DFT-r2SCAN predicts that NbFe4Au (F-43m) has a lowest optical phonon at the zone centre (negative if imaginary) of 118.2 cm⁻¹.
DFT (LDA) gives Cs₂F₅Mo (#123) (remark: not the ground state) a formation energy of -2.87 eV per atom.
Stillinger-Weber (force field) predicts that zinc blende CdSe (#216) (+1.5% uniaxial strain along [111]) has an energy relative to the unstrained cell of 1.693 meV/atom and a uniaxial stress, positive in tension of 1.309 GPa.
TASK gives Bi₂FO₄Tl (#12) an electron effective mass of 0.64 electron masses.
PET-MAD-S 1.6 (machine-learned potential) gives NaRhS₂ (#166) a shear modulus (Hill average) of 39.36 GPa, a Young's modulus (Hill average) of 99.93 GPa, an elastic constant C11 of 158.0 GPa, an elastic constant C12 of 50.93 GPa, an elastic constant C13 of 43.82 GPa and an elastic constant C33 of 86.68 GPa.
PET-OMat-S (machine-learned potential) predicts that GaSi₂Y₂ (#127) (remark: without LO-TO splitting) has a highest zone-center phonon of 407 cm⁻¹.
DFT-PBEsol gives MgSb₂Sn₂ (#36) a formation energy of -0.08 eV per atom.
SCAN+rVV10 gives NZr₄ (#65) a theoretical band gap of 0.00 eV.
DFT-r2SCAN predicts that VTaGe4 (C2/m) has a lowest optical phonon at the zone centre (negative if imaginary) of 131.8 cm⁻¹.
rVV10 predicts that Br₅H₂In (#1) has a formation energy of -0.69 eV per atom.
HSE06+D3(BJ) gives GeBiSe3 (P-31m) a volume of 26.3 Å³ per atom.
DFT-r2SCAN predicts that Al₇As₄P₃ (#160) (remark: without LO-TO splitting) has a highest zone-center phonon of 462 cm⁻¹.